First-principles data

r2SCAN+SOC predicts that CrCd<sub>3</sub> (Pm-3m) (remark: not the ground state) has an average DOS within approximately ±0.2 eV of the Fermi level of 0.420 states/eV per atom, a maximum local spin moment of 3.998 Bohr magnetons and a highest atom-resolved orbital moment m<sub>L</sub> in absolute value of 0.028 Bohr magnetons.
DFT (PBEsol) gives Hf<sub>3</sub>MoN<sub>3</sub> (R3m) (P = 6 GPa) an average DOS within approximately ±0.2 eV of the Fermi level of 0.752 states/eV per atom.
SCAN predicts that V<sub>3</sub>Se<sub>2</sub>Te<sub>4</sub> (P3m1) has an average DOS within approximately ±0.2 eV of the Fermi level of 0.214 states/eV per atom, a spin polarization around the Fermi energy of 44.36 % and a maximum local spin moment of 1.343 Bohr magnetons.
vdW-DF2 predicts that RuFe<sub>3</sub>Al<sub>4</sub> (P4/mmm) has an average DOS within approximately ±0.2 eV of the Fermi level of 1.101 states/eV per atom, a spin polarization around the Fermi energy of -57.30 % and a maximum local spin moment of 0.716 Bohr magnetons.